* a-HfO2 with a surface OH coverage of 6.7 per nm², reaction O-H* + Hf(NMe2)4 → O-Hf(NMe2)3* + HNMe2 (Hf(NMe2)4 = tetrakis(dimethylamido)hafnium) at a full inhibitor layer of hexanethiol (bound by HexSH + OH* → C6H13S* + H2O; 4.2 per nm²), A = 1.19 nm² per cell: HSE06-D3(BJ)//r2SCAN+rVV10 (remark: not checked against measurements; one patch of a glass that a learned potential made) ΔE_r for forming the adsorbed products from the non-interacting reactants 1.67 eV, ΔE_rxn (separated reactants → separated products) 0.04 eV
* reaction Rh(CH2CHCHCH2)* + O* → Rh* + CH2CHCHCH2O* on Rh(111): RPBE//rev-vdW-DF2 (remark: this method puts whole depositions too far uphill) ΔE_rxn (species adsorbed separately) 0.91 eV
* native copper oxide modeled as Cu2O(100) with 5.6 bridging OH nm⁻², reaction O-H* + Mo(cht)(CO)3 → O-Mo(CO)3(cht·H)* (Mo(cht)(CO)3 = tricarbonyl(cycloheptatriene)molybdenum), A = 1.43 nm² per cell: r2SCAN+rVV10 (remark: not checked against measurements) ΔE_r for forming the adsorbed products from the non-interacting reactants -0.74 eV
* clean W(110), reaction Hf(NMe2)4 → C8H23HfN4* + H* (by C-H scission; Hf(NMe2)4 = tetrakis(dimethylamido)hafnium) at a full inhibitor layer of CF3COOH (bound by CF3COOH → C2OF3* + O* + ½ H2; 3.4 per nm²), A = 1.48 nm² per cell: r2SCAN+rVV10 (remark: not checked against measurements; a product has no bond to the surface, and might desorb) ΔE_r for forming the adsorbed products from the non-interacting reactants -1.92 eV
* methyl-terminated OSG (SiCOH) with Me/Si ≈ 0.33 (Si30C10O55H30 cell), reaction Si-O + H2O → Si-OH + H-O of one molecule with one Si-O bond, for one representative 1.6 Å Si–O bond, attacked Si coordinated by 4 O, leaving O by 2 Si, Si–O–Si angle 164°: rev-vdW-DF2 on r2SCAN+rVV10 geometries (remark: the same calculation in r2SCAN+rVV10 missed its lab check on reaction energies; the glass is a bond-switching model) product-state energy with the free molecule plus empty glass as the zero of energy (negative = more stable) 0.43 eV
* clean Si0.75Ge0.25(001)-(2×1), coherently strained to the Si lattice constant (−1.0%), reaction Al (adatom) + Si (top layer) → Al (top layer) + Si (adatom) (an adatom's exchange into the top layer), A = 2.36 nm² per surface cell: r2SCAN+rVV10 (remark: not checked against measurements; one random arrangement of the alloy) reaction energy (ΔE_rxn) 0.27 eV
* Si0.5Ge0.5(100)-(2×1), with one F on each dimer atom, etch step (*Si)GeF3 + *Si-F → *Si + *Si + GeF4(g) (GeF4 leaving, with a neighbour's F; once the site has reacted with 2 F2), at a site where one Ge atom starts bonded to F at 1.70, F at 1.74, F at 1.75, Si at 2.38 Å, 1.22 nm² cell: HSE06-D3(BJ)//r2SCAN+rVV10 (remark: not checked against measurements; one random arrangement of the alloy; other bonds change too) reaction energy with the adsorbed products as the final state 1.96 eV
* reaction Ru(C6H6)(chd)* → Ru(cyclo[CH2CHCHCHCHCH])(C6H6)* + H* on Al-terminated RuAl(100), chd: 1,3-cyclohexadiene: RPBE//rev-vdW-DF2 (remark: this method puts whole depositions too far uphill) ΔE_rxn (species adsorbed separately) -0.47 eV
* splitting of surface-bound Ti(N(CH3)2)(NH3) into Ti(NH3) and N(CH3)2 adsorbates on the nitrogen/titanium-terminated (100) face of TiN: RPBE//rev-vdW-DF2 (remark: this method puts whole depositions too far uphill) ΔE_rxn (species adsorbed separately) 1.11 eV
* CC(O)O* dissociation into CO2* and C* on Mo(110): rev-vdW-DF2 (remark: not checked against measurements) ΔE_rxn (species adsorbed separately) -0.49 eV
* reaction Co(EtCp)* → Co* + (EtCp)* on Co(0001): rev-vdW-DF2 (remark: this method puts whole depositions too far uphill) ΔE_rxn (species adsorbed separately) 0.21 eV
* fragmentation of surface-bound Al(N(CH3)2)Br into AlBr and N(CH3)2 adsorbates on the aluminum-terminated (110) facet of Al3Ti: r2SCAN+rVV10//rev-vdW-DF2 (remark: this method puts whole depositions too far uphill) ΔE_rxn (species adsorbed separately) 0.47 eV
* the reaction AlH(CH3)2* → AlH(CH3)* + CH3* on Al/Ni-terminated NiAl(110): optB88-vdW//rev-vdW-DF2 (remark: this method puts whole depositions too far uphill) ΔE_rxn (species adsorbed separately) 0.39 eV
* elementary step SiFI2* + * → SiI2* + F* on Mo3Si(110) with Si termination: rev-vdW-DF2 (remark: not checked against measurements) ΔE_rxn (species adsorbed separately) 0.38 eV
* decomposition of surface-bound CO to atomic C and O on the aluminum-terminated (110) facet of Al3Ta: rev-vdW-DF2 (remark: not checked against measurements) ΔE_rxn (species adsorbed separately) -0.78 eV
* the reaction CH3C(CH)OH* → CH2C(CH)OH* + H* on Pt(111): RPBE//rev-vdW-DF2 (remark: not checked against measurements) ΔE_rxn (species adsorbed separately) 0.18 eV
* AlN(0001) with 0.75 ML NH2 + 0.25 ML NH3 on the surface Al atoms, reaction N-H* + MoF6 → N-MoF5* + HF, A = 1.00 nm² per cell: optB88-vdW//r2SCAN+rVV10 (remark: not checked against measurements; other bonds change too; the polar slab has an unscreened field) ΔE_r for forming the adsorbed products from the non-interacting reactants -1.50 eV, ΔE_rxn (separated reactants → separated products) -0.91 eV, byproduct desorption energy, E_des 0.60 eV
* a-Al2O3 with a surface OH coverage of 7.2 per nm², reaction [C2H5O]* + Hf(NMe2)4 → NMe2* + [C2H5O]Hf(NMe2)3 (Hf(NMe2)4 = tetrakis(dimethylamido)hafnium) at a full inhibitor layer of ethanol (bound by EtOH + OH* → C2H5O* + H2O; 5.4 per nm²), less one molecule per cell,, A = 1.11 nm² per cell: optB88-vdW//r2SCAN+rVV10 (remark: not checked against measurements; one patch of a glass that a learned potential made; the separated products may be too high; the slab has a lower form) ΔE_rxn (separated reactants → separated products) -0.08 eV
* Si(111) with every top Si atom bearing a single F, etch step (*Si)2SiF2 + F(g) → (*Si)SiF3 + *Si• (F• breaking the Si-Si back bond; once the site has reacted with 1 F2), surface area of 1.15 nm² per cell: r2SCAN+rVV10 (remark: not checked against measurements; an adsorbed atom starts beneath the surface; the path was followed in a higher electronic state) reaction energy relative to the separated reactants -4.35 eV
* splitting of CH2CCHC* into co-products CH2C* and CHC* on the (111) face of iridium: RPBE//rev-vdW-DF2 (remark: not checked against measurements) ΔE_rxn (species adsorbed separately) 0.24 eV
* β-Mo2N(001) surface reaction MoO2(NH2)Cl(ad) + H(ad) → MoO2(NH2)(ad) + HCl(ad) (Mo/N termination): rev-vdW-DF2 (remark: this method puts whole depositions too far uphill) ΔE_rxn (species adsorbed separately) 2.45 eV
* the reaction cyclo[CH2CH2CH2CH2CH2CH2CH2CH2]* → cyclo[CH2CH2CH2CH2CH2CH2CH2CH]* + H* on Ru(0001): optB88-vdW//rev-vdW-DF2 (remark: not checked against measurements) ΔE_rxn (species adsorbed separately) 0.02 eV
* *PF2 → *PF + *F on the Al/Rh-terminated RhAl(110) facet: rev-vdW-DF2 (remark: not checked against measurements) ΔE_rxn (species adsorbed separately) 0.05 eV
* a-SiO2 with a surface OH coverage of 4.1 per nm², reaction [CHO2]* + HfCl4 → Cl* + [CHO2]HfCl3 at a full inhibitor layer of HCOOH (bound by HCOOH + OH* → CHO2* + H2O; 4.1 per nm²), A = 1.45 nm² per cell: rev-vdW-DF2//r2SCAN+rVV10 (remark: not checked against measurements; one patch of a glass that a learned potential made; the slab has a lower form) ΔE_r for forming the adsorbed products from the non-interacting reactants -0.62 eV, ΔE_rxn (separated reactants → separated products) 0.16 eV
* *HCHO → *HCO + *H on the Al/Ir-terminated IrAl(110) facet: rev-vdW-DF2 (remark: not checked against measurements) ΔE_rxn (species adsorbed separately) -0.54 eV
* bare Cu(111), reaction Ru(tmm)(CO)3 → Ru(tmm)(CO)2* + CO* (Ru(tmm)(CO)3 = tricarbonyl(trimethylenemethane)ruthenium) at a full inhibitor layer of benzenethiol (bound by PhSH → C6H5S* + ½ H2; 5.4 per nm²), less one molecule per cell,, 1.48 nm² cell: r2SCAN+rVV10 (remark: not checked against measurements; the inhibitors move aside, over an unknown barrier) ΔE_r for forming the adsorbed products from the non-interacting reactants 2.74 eV
* amorphous Si3N4 with 4.3 NH2 and 4.3 NH per nm², reaction N-H* + Ru(EtCp)2 → N-Ru(EtCp)* + EtCpH (Ru(EtCp)2 = bis(ethylcyclopentadienyl)ruthenium) at a full inhibitor layer of trichloro(propyl)silane (bound by Si(nPr)Cl3 + H* → SiC3H7Cl2* + HCl; 2.6 per nm²), 1.16 nm² cell: ωB97M-V//r2SCAN+rVV10 (remark: not checked against measurements; its edge-sharing tetrahedra may be unusually reactive; one patch of a glass that a learned potential made; the slab has a lower form) ΔE_r for forming the adsorbed products from the non-interacting reactants 2.28 eV, ΔE_rxn (separated reactants → separated products) 2.31 eV
* carbon-doped oxide (SiCOH) with two CH3 for every three Si (amorphous Si27C18O45H54 model), reaction Si-CH3 + HF → Si-F + CH4 of one molecule with one Si-CH3 bond, a single typical 1.84 Å bond between the attacked Si (bound to 3 O, 1 C) and the leaving C (bound to 3 H, 1 Si, angles to the bond 110°, 111°, 111°): rev-vdW-DF2 on r2SCAN+rVV10 geometries (remark: the same calculation in r2SCAN+rVV10 missed its lab check on reaction energies; the glass is a bond-switching model) ΔE_r (free gas + empty glass → reacted glass + free gaseous byproduct, < 0 if favorable) -1.31 eV
* reaction Ti(CH3)(a) → Ti(CH2)(a) + H(a) on Al-terminated γ-TiAl(110): optB88-vdW//rev-vdW-DF2 (remark: this method puts whole depositions too far uphill) ΔE_rxn (species adsorbed separately) -0.25 eV
* Co(tmeda)Cl2* + AlCl2* → Co(tmeda)Cl* + AlCl3* on the Al/Co-terminated CoAl(110) surface, tmeda: tetramethylethylenediamine: r2SCAN+rVV10//rev-vdW-DF2 (remark: this method puts whole depositions too far uphill; the energy of spin polarization is rev-vdW-DF2's; the slab's lower magnetic state isn't used) ΔE_rxn (species adsorbed separately) -0.50 eV
* elementary step SiH3Cl* + * → SiH3* + Cl* on tetragonal MoSi2(112) with Si termination: RPBE//rev-vdW-DF2 (remark: not checked against measurements) ΔE_rxn (species adsorbed separately) -1.22 eV
* a-MoO3 with 4.1 OH/nm² (Mo native oxide model), reaction O-[C6H11]* + HfCl4 → O-HfCl3* + [C6H11]Cl at a full inhibitor layer of 3-hexyne (bound by hexyne + H* → C6H11*; 2.7 per nm²), A = 1.46 nm² per cell: r2SCAN+rVV10 (remark: not checked against measurements; one patch of a glass that a learned potential made; other bonds change too) ΔE_r for forming the adsorbed products from the non-interacting reactants -0.63 eV, ΔE_rxn (separated reactants → separated products) -0.28 eV